Simulation summary

We ran HSE on an In substitutional adjacent to a Zn substitutional in silicon (Si) (charge 0, spin 1/2, about Cs symmetry, nucleus: Si with 3 Si at 2.33 to 2.37 Å and 1 Zn at 2.38 Å, with the most spin, mean of 2 alike) (remark: the cell is far too small for this state; the isotropic part lacks core polarization) and found that its Fermi-contact hyperfine coupling a for silicon-29 is -35.2 MHz and its ²⁹Si dipolar hyperfine coupling T (A∥ = a_iso + 2T) is -16.4 MHz.